In<sub>3</sub>Pt<sub>2</sub> (space group P-3m1, No. 164) by hybrid DFT (HSE06) → volume per atom 20.1 Å3/atom
Al<sub>5</sub>InAsSb<sub>5</sub> (space group P3m1, No. 156) by DFT (r2SCAN) → m<sub>h</sub>* (harmonic average over directions) 0.184 m_e
GaIr<sub>2</sub>B<sub>2</sub> (space group I4/mmm, No. 139) by DFT (r2SCAN) → lattice constant a 3.095 angstrom, unit-cell edge length c 12.00 angstrom, calculated density 13.75 g/cm³, mean NN distance 2.261 angstrom
ordered Hf<sub>0.5</sub>Ti<sub>0.5</sub>MoN (space group Pm, No. 6) by DFT (r2SCAN) → electronic density of states near the Fermi level (within about 0.2 eV) 0.425 states/eV per atom
V<sub>6</sub>Ti<sub>2</sub>Zr (space group C2/m, No. 12) by DFT-PBEsol → electronic density of states near the Fermi level (within about 0.2 eV) 1.583 states/eV per atom, Voigt–Reuss–Hill shear modulus 28.92 GPa, VRH Young's modulus 81.38 GPa, Poisson's ratio from the Hill-averaged bulk and shear moduli 0.407, polycrystalline longitudinal elastic wave velocity v<sub>l</sub> 5.454 km s⁻¹, transverse elastic wave velocity in the polycrystal 2.158 km s⁻¹
hexagonal LiO (space group P63/mmc), -0.75% uniaxial strain along [1-100] by AM05 → effective mass of electrons 0.89 m_e
Co<sub>3</sub>Ir (space group Imm2, No. 44) by hybrid DFT (HSE06) (remark: doubtful: it includes the strain energy of another functional's geometry) → formation energy per atom 0.00 eV/atom
Al<sub>2</sub>Rh<sub>4</sub>FeMg (space group P4/mmm, No. 123) by optB88-vdW → electronic density of states near the Fermi level (within about 0.2 eV) 0.215 states/eV per atom, spin polarization near the Fermi level 13.04 %, largest local spin magnetic moment μ<sub>spin</sub> 3.116 μ_B
Zr<sub>2</sub>AlLiO<sub>6</sub> (space group Pmm2, No. 25) by DFT (r2SCAN) → volume per atom 12.8 Å3/atom
C<sub>18</sub>H<sub>8</sub>N<sub>4</sub>O<sub>2</sub> (space group C2/m, No. 12), -1% uniaxial deformation along [100] by rVV10 (remark: doubtful) → effective mass of electrons 1.33 m_e
C<sub>5</sub>H<sub>10</sub>N<sub>2</sub>O<sub>5</sub> (space group C2/c, No. 15), pressure: 1.5 GPa by DD-r2SCANH → calculated VBM–CBM gap 8.78 eV
Al<sub>2</sub>TeS<sub>4</sub> (space group C2/m, No. 12), +3% shear deformation between [010] and [100] by DSH → calculated VBM–CBM gap 2.91 eV